Formula; Case; Method; Remark; Result
Si(110) surface with all other sites capped by H; "band of the symmetric Si-Cl stretch of Cl bonded to Si (mixed with the Si-Si stretch of SiH bonded to two Cl and Si; one mode per cell) at the reacting site after the step SiHCl3(g) → SiHCl2* + Cl* (at two bonded surface atoms (bare Si and bare Si)), 1.3 nm² cell"; rev-vdW-DF2; the product may have lower forms; mean length of the stretching bonds 2.073 Å
OH-terminated amorphous SiO2 (4.1 OH nm⁻²); band of the O-H stretch of OH bonded to Si (one mode per cell) at the reacting site after the step O-H* + SiH3(NiPr2) → O-SiH3* + HNiPr2, 1.5 nm² cell; r2SCAN+rVV10; "one small patch, and a learned potential made the glass; the product may have lower forms"; "mean length of the stretching bonds 0.963 Å; Cartesian force constant between the bond's two atoms (along the bond) 48.4 eV/Å²"